DFT results

According to HSE, C16H14N2O5 (P-1) has a calculated direct band gap of 1.71 eV and a calculated fundamental gap including spin–orbit effects of 1.67 eV.
According to HSE, RbAg2PSe4 (I222) has a calculated direct band gap of 1.30 eV and a calculated fundamental gap including spin–orbit effects of 1.31 eV.
According to HSE, MgNb2S4 (Pnnm) has a calculated direct band gap of 1.41 eV and a calculated fundamental gap including spin–orbit effects of 0.93 eV.
According to HSE, NaAg2YBr6 (R3) has a calculated direct band gap of 3.64 eV and a calculated fundamental gap including spin–orbit effects of 3.61 eV.
At the HSE level, PbZnSn2Cl8 (P-1) shows a calculated direct band gap of 3.91 eV, a calculated fundamental gap including spin–orbit effects of 3.26 eV and a calculated minimum vertical band gap in the presence of SOC of 3.34 eV.
According to HSE, Ca4PdN2 (Cmcm) has a calculated direct band gap of 0.88 eV and a calculated fundamental gap including spin–orbit effects of 0.76 eV.
At the HSE level, BaLaAlTe4 (P21/m) shows a calculated direct band gap of 1.63 eV, a calculated fundamental gap including spin–orbit effects of 1.09 eV and a calculated minimum vertical band gap in the presence of SOC of 1.57 eV.
At the HSE level, AmI3 (R-3) shows a calculated direct band gap of 1.11 eV.
At the HSE level, CaMgSnO4 (Imma) shows a calculated direct band gap of 4.34 eV, a calculated fundamental gap including spin–orbit effects of 4.22 eV and a calculated minimum vertical band gap in the presence of SOC of 4.34 eV.
According to HSE, NaTmP2O7 (C2) (remark: 4f levels left out) has a calculated direct band gap of 7.62 eV.
According to HSE, C6H20Br2N2O2 (P-1) has a calculated direct band gap of 6.30 eV and a calculated fundamental gap including spin–orbit effects of 6.21 eV.
According to HSE, YAuSnS3 (Cmcm) has a calculated direct band gap of 1.48 eV, a calculated fundamental gap including spin–orbit effects of 1.34 eV and a calculated minimum vertical band gap in the presence of SOC of 1.44 eV.
According to HSE, C12H9ClN4Pt (C2/c) has a calculated direct band gap of 3.52 eV, a calculated fundamental gap including spin–orbit effects of 3.40 eV and a calculated minimum vertical band gap in the presence of SOC of 3.40 eV.
At the r²SCAN level, Ba3PdSn2O9 (P-3m1) shows a calculated direct band gap of 0.63 eV and a calculated fundamental gap including spin–orbit effects of 0.63 eV.
According to r²SCAN+rVV10, Sr8CaP6 (R-3) has a calculated direct band gap of 1.43 eV.
At the r²SCAN+U+rVV10 level, Cs3CoCl7 (P21/c) shows a calculated direct band gap of 0.53 eV.
At the HSE level, Tl3TiCl7 (Cm) shows a calculated direct band gap of 2.53 eV, a calculated fundamental gap including spin–orbit effects of 2.46 eV and a calculated minimum vertical band gap in the presence of SOC of 2.53 eV.
At the HSE level, RbMoO2F3 (Imma) shows a calculated direct band gap of 5.17 eV and a calculated fundamental gap including spin–orbit effects of 5.14 eV.
At the HSE level, Na3Sc2NpS6 (C2/m) shows a calculated direct band gap of 1.81 eV.
According to HSE, ZnS (P3m1) has a calculated direct band gap of 3.39 eV and a calculated fundamental gap including spin–orbit effects of 3.38 eV. Measurements on ZnS (sphalerite, F-43m) find a band gap of 3.54 eV (298 K) and a band gap of 3.6 eV (at Γ).
At the r²SCAN level, LiLa2PuS5 (Cmc21) shows a calculated direct band gap of 0.47 eV and a calculated fundamental gap including spin–orbit effects of 0.24 eV.
At the HSE level, BaSr2CdO4 (Cmcm) shows a calculated direct band gap of 3.64 eV and a calculated fundamental gap including spin–orbit effects of 3.64 eV.
At the HSE level, LaCuTeS (R-3m) shows a calculated direct band gap of 1.74 eV, a calculated fundamental gap including spin–orbit effects of 1.54 eV and a calculated minimum vertical band gap in the presence of SOC of 1.54 eV.
At the r²SCAN level, Pb3Cd2O8 (C2/m) shows a calculated direct band gap of 0.54 eV and a calculated fundamental gap including spin–orbit effects of 0.56 eV.
According to HSE, Cs3CrH6 (Fm-3m) has a calculated direct band gap of 4.41 eV.
At the r²SCAN+rVV10 level, RbAgPuCl6 (P-31c) shows a calculated direct band gap of 0.63 eV and a calculated fundamental gap including spin–orbit effects of 0.76 eV.
At the HSE level, Sr3CoNbO7 (P1) shows a calculated direct band gap of 1.86 eV.
At the HSE level, Rb2AcF6 (Immm) shows a calculated direct band gap of 0.37 eV.
According to HSE, C13H14O3S2 (P21) has a calculated direct band gap of 4.32 eV and a calculated fundamental gap including spin–orbit effects of 4.29 eV.
At the HSE level, Cs3LaTm2Se6 (C2/m) (remark: 4f levels left out) shows a calculated direct band gap of 3.08 eV.
At the HSE level, TlYS2 (R-3m) shows a calculated direct band gap of 3.26 eV, a calculated fundamental gap including spin–orbit effects of 1.92 eV and a calculated minimum vertical band gap in the presence of SOC of 3.13 eV.
At the HSE level, BaCuBi (P63/mmc) shows a calculated direct band gap of 0.31 eV and a calculated fundamental gap including spin–orbit effects of 0.00 eV.